* Ge2In2Te5 (space group P-3m1): r2SCAN+rVV10 calculated energy band gap 0.0 eV
* W6IrAl (space group Pm-3): r2SCAN meta-GGA electron-phonon mass enhancement parameter λ 0.983, electronic mean free path at T = 300 K 2.265 nm
* Ni2AuGa (space group Cmmm): r2SCAN meta-GGA formation energy per atom -0.1 eV atom⁻¹
* Sn7C (space group P-43m), sheared by +4.5% between the [001] and [110] axes: r2SCAN meta-GGA DOS within ~0.2 eV of EF 0.300 states/eV per atom, strain energy Es 4.965 meV/atom, shear stress 1.217 GPa
* SrO (space group P63/mmc), B4-type starting model: DFT (PBEsol) bulk elastic modulus 76 GPa; vs measured: SrO (halite, Fm-3m): bulk modulus = 91 GPa (298 K, isothermal)
* Zr2CO (space group R3m): revTPSS formation energy per atom -1.9 eV atom⁻¹
* Ba2Bi2O2Se3 (space group C2/m): vdW-DF3-opt1 (remark: doubtful) hole effective mass (harmonic mean over directions) 0.441 m_0
* low-cristobalite AlPO4 (space group C2221): r2SCAN meta-GGA low-frequency dielectric constant 4; vs measured: AlPO4 (phase not stated): static permittivity = 3 (microwave dielectric ceramic)